Ba2PtCuBiSb [P-6m2] (1 + 1 superlattice) was studied in PET-MAD-S 1.6 (machine-learned potential), where its bulk modulus equals 53 GPa.
Within PBEsol, B4 V1 W1 [Pmma] (2/2 superlattice) is found to have a bulk modulus of 320 GPa.